First-principles data

Pd2In2O7 [Fd-3m], holes
functional: HSE06+SOC
Seebeck coefficient at 600 K (doping 1e+18 per cm³): 802 μV/K
Seebeck coefficient at 600 K (doping 1e+19 per cm³): 604 μV/K
Seebeck coefficient at 600 K (doping 1e+20 per cm³): 407 μV/K
Seebeck coefficient at 600 K (doping 1e+21 per cm³): 221 μV/K

KHgRuCl6 [P312]
functional: r2SCAN+rVV10
mean Bader charge (K): 0.87 e
mean Bader charge (Hg): 0.92 e
mean Bader charge (Ru): 1.26 e
mean Bader charge (Cl): -0.51 e

tetragonal Li5Ce5Si4N12 [#117]
functional: r2SCAN shifted to the HSE06 gap
refractive index at long wavelengths: 2.27
electronic permittivity: 5.16
refractive index at 589 nm: 2.43
birefringence at long wavelengths: 0.039
birefringence at 589 nm: 0.068
onset of direct absorption at 1 per μm: 2.38 eV

tetragonal V5W4Zn intermetallic [#123]
functional: r²SCAN
elastic constant (C44): 49.3 GPa

Fm-3m LaTe(100) on P-43m Cu3NbS4(110)
functional: r2SCAN+rVV10
interface dipole: -2.73 eV

Sr2Al6O11 [Pnnm], interstitial Sr, in the growth that favours it most
functional: r2SCAN with HSE06 band edges
formation energy with Fermi level in mid gap: 0.61 eV

4H-SiC [#186], B-Al pair (B_C–Al_Si)
functional: r²SCAN
lowest energy found relative to the nearest pair (charge -2, 3.15 Å apart): -0.66 eV
lowest energy found relative to the nearest pair (charge -2, 3.61 Å apart): -0.67 eV
lowest energy found relative to the nearest pair (charge -2, 4.4 Å apart): -0.68 eV

GaC4N2H4Cl3 [C2/c], holes
functional: HSE06+SOC
highest power factor over relaxation time (300 K): 15 ×10¹⁰ W/(m K² s)
highest power factor over relaxation time (600 K): 17 ×10¹⁰ W/(m K² s)
highest power factor over relaxation time (900 K): 16 ×10¹⁰ W/(m K² s)

monoclinic MnSbSe2Cl [#12]
functional: r2SCAN+SOC
magnetic anisotropy energy: 0.0080 meV per magnetic atom

monoclinic Pt2Cu3Au2 intermetallic [#12]
functional: r²SCAN
field gradient Vzz (Pt): -4.76 ×10²¹ V/m²
field gradient's asymmetry (Pt): 0.19
field gradient Vzz (Au): 8.17 ×10²¹ V/m²
field gradient's asymmetry (Au): 0.61
quadrupole coupling size (Au): 108 MHz
highest NQR line (Au): 57.3 MHz

amorphous Ta2O5, Cr-on-Ta substitution (Cr_Ta), arithmetic mean over sites
functional: HSE06
remark: this method missed its lab check; a learned potential made the glass; often inside a band
vertical level above valence band (charge 0 to +1): 0.04 eV

orthorhombic Zr2Co2Al intermetallic [#65]
functional: r²SCAN
Curie Weiss temperature: 66 K
slowest magnon speed: 73 km/s

northupite (Na3Mg(CO3)2Cl), for T = 300 K
functional: r²SCAN
heat capacity weighted anharmonic linewidth percent of frequency: 3.1

P-43m Cu3NbSe4(110) on Pnnm PtO2(100)
functional: r2SCAN+rVV10
work of separation: 1.08 J/m²
interface dipole: -0.22 eV

tetragonal SiSe2 [#122]
functional: r2SCAN+rVV10
rms displacement at 298 K (Si, c): 0.095 Å
rms displacement at 298 K (Si, perpendicular to c): 0.098 Å
rms displacement at 298 K (Se, c): 0.118 Å
rms displacement at 298 K (Se, perpendicular to c): 0.106 Å

hexagonal NaPO3NH3 [#173], missing O atom (V_O)
functional: HSE06
remark: further charges may be stable
transition level above valence band (+2/0): 2.32 eV
transition level below conduction band (+2/0): 4.74 eV

tetragonal Sr2Ir2AlSi (strontium iridium aluminum silicide) [#99]
functional: r²SCAN
field gradient Vzz (Ir): 13.3 ×10²¹ V/m²
field gradient's asymmetry (Ir): 0.24
quadrupole coupling size (Ir): 262 MHz
highest NQR line (Ir): 132 MHz

orthorhombic KBaFeO3 (potassium barium iron oxide) [#64]
functional: r2SCAN+SOC
orbital moments (spins along b, Fe): 0.016 μB
orbital moments (spins along a, Fe): 0.016 μB

ScInTe3 [Cmc21], interstitial In
functional: HSE06
remark: further charges may be stable
transition level above valence band (+3/+2): 0.03 eV
transition level below conduction band (+3/+2): 1.13 eV
transition level above valence band (+2/+1): 0.23 eV
transition level below conduction band (+2/+1): 0.93 eV

hexagonal Y3IrPd2Al3 intermetallic [#189]
functional: r²SCAN
field gradient Vzz (Ir): -21.4 ×10²¹ V/m²
field gradient's asymmetry (Ir): 0.00
quadrupole coupling size (Ir): 422 MHz
highest NQR line (Ir): 211 MHz

orthorhombic La2NiAu intermetallic [#26]
functional: r²SCAN
field gradient Vzz (Au): -22.2 ×10²¹ V/m²
field gradient's asymmetry (Au): 0.72

RhPd2 [I4/mmm]
functional: r2SCAN+SOC
magnetic anisotropy constant: 0.41 MJ/m³
magnetic anisotropy energy: 0.11 meV per magnetic atom
magnetic anisotropy field: 1.8 T

La8Ir4Pd [C2/m]
functional: r²SCAN
field gradient Vzz (Pd): 2.84 ×10²¹ V/m²
field gradient's asymmetry (Pd): 0.51
quadrupole coupling size (Pd): 45.3 MHz
highest NQR line (Pd): 13.0 MHz

orthorhombic V2Pd2Pt intermetallic [#65]
functional: r2SCAN+SOC
orbital moments (spins along [1 0.01 0], V): 0.005 μB

beta-InSe
functional: r2SCAN+SOC
remark: The undoped crystal's own electrons and holes change the coefficient by 10 μV/K or more up to 10¹⁸ per cm³ at 900 K, and the second set's often at heavier doping and lower temperature too. Those values hang on the gap, and on giving electrons and holes the same relaxation time. r2SCAN usually makes a gap too narrow. HSE06 gives these bands a gap of 1.18 eV
undoped Seebeck coefficient (c, 900 K): -25 μV/K

Zr-B-Al glass (24 at.% B and 13 at.% Al, balance Zr)
functional: r²SCAN
remark: a learned potential made the glass; the density missed its lab check
mean coordination by solid-angle shells: 11.543
mean bond length by solid-angle shells: 2.93 Å

orthorhombic Cu4HgF12 (copper mercury fluoride) [#71]
functional: r²SCAN
quadrupole coupling size (Hg): 141 MHz
highest NQR line (Hg): 71.0 MHz

tetragonal ScHf2Zn intermetallic [#139]
functional: r²SCAN
elastic constant (C11): 161 GPa
elastic constant (C12): 46.4 GPa
elastic constant (C13): 73.3 GPa
elastic constant (C33): 132 GPa
elastic constant (C44): 85.7 GPa
elastic constant (C66): 66.4 GPa

orthorhombic ScMnGa4 intermetallic [#51]
functional: r²SCAN
magnetic moment: 0.00 μB per atom

triclinic MgVO3 (magnesium vanadium oxide) [#2]
functional: r2SCAN+U
electron density of states mass: 15 m_e
effective density of conduction states at 300 K: 1.4e+21 per cm³
distance to the next conduction band of its spin: 0.01 eV
hole mass: 8.6 m_e
hole density of states mass: 10 m_e
effective density of valence states at 300 K: 8e+20 per cm³

rock-salt MnTe [Fm-3m]
functional: r2SCAN+SOC
orbital moments (spins along [1 1 −1], Mn): 0.026 μB
orbital moments (spins along [1 −1 0], Mn): 0.028 μB

TaCoAl [Cmcm]
functional: r2SCAN+SOC
orbital moments (spins along b, Ta): 0.017 μB
orbital moments (spins along c, Ta): 0.009 μB